DFT results

With r²SCAN, we obtain for MgSi in Cmcm a volume per atom of 18.6 Å³/atom.
With r2SCAN+rVV10, we obtain for Na3InBi2 in P21/c a modulus of rigidity (G) of 12 GPa and a tensile modulus of 32 GPa.
Calculations on the (001) HHf$_{2}$Sb$_{2}$ surface in P-4m2 (slab: large) with BEEF-vdW, on RPBE's structures yield a BEEF-vdW oxygen adsorption energy E$_{ads}$ of 0.65 eV.
Calculations on the (0001) surface of Bi2Te3 in R-3m with r2SCAN+rVV10 yield a depth of the valence band maximum below the vacuum level in semilocal DFT of 4.74 eV and an electron affinity χ from a semilocal functional of 4.25 eV. When Bi2Te3 (R-3m) is measured, the ionisation energy is 5.3 eV (photoemission threshold) and the electron affinity is 5.2 eV.
With HSE06, we obtain for NbO$_{4}$Ta in I4$_{1}$/a a volume per atom of 11.6 Å³/atom.
With HSE06, we obtain for zinc-blende magnesium selenide in F-43m a computed direct band gap of 3.60 eV, a theoretical density of 3.24 g/cc and an E$_{hull}$ (compound itself excluded from the hull) of 6 meV/atom. When it is measured, the band gap is 4.05 eV (zinc blende, 300 K). When MgSe (phase not stated) is measured, the density is 4.21 g/cm³.
Calculations on FeCo5Ga4 in R-3m with r²SCAN yield a total magnetic moment per atom of 0.00 μ_B/atom.
Calculations on interstitial Al in Pd6SnSb in P4/mmm with r²SCAN yield an Al binding energy (one added atom) of -0.95 eV, an insertion voltage for a single Al atom of -0.32 V, a ΔV on adding one Al atom of 34.1 Å^3 and a change in total magnetization of the cell upon insertion of one Al atom of 0.00 μ_B.